Task: estimate the r²SCAN result for AcAlO3 (Pm-3m).
Answer: enthalpy of formation -3.61 eV atom⁻¹

Task: estimate the r²SCAN result for Ce6PaO12 (R-3) (remark: the magnetic order is undecided).
Answer: largest atom-resolved magnetic moment 0.77 Bohr magnetons, μ_0M_s 0.19 T, absolute value of the spin polarization at E_F 100 % and energy of the lowest non-ferromagnetic order relative to the ferromagnetic state 2 meV per magnetic atom

Task: estimate the r2SCAN+rVV10 result for Al2Ge4O11 (#2).
Answer: modulus of elasticity in shear 36 GPa and elastic modulus 89 GPa

Q: What does Boltzmann equation in the hybrid HSE06 give for Ga4GeSb2Se (#121)?
A: The fractional contribution of the wave-like channel to κ_ph at T = 300 K (BTE, HSE06 force constants) is 1.41 %, the ratio of κ_L along the most conductive direction to that along the least conductive at 300 K (Boltzmann transport, HSE06) is 1.15, the lattice thermal conductivity along the least conductive direction at 300 K (BTE, HSE06) is 7.47 W/(m·K), the mean relative phonon linewidth at 300 K (BTE, HSE06) is 0.96 %, the average κ_L at 300 K (HSE06, BTE) is 8.21 W/(m·K) and the κ_l,avg (HSE06, T = 300 K, grain size 20 nm) is 2.24 W/(m·K).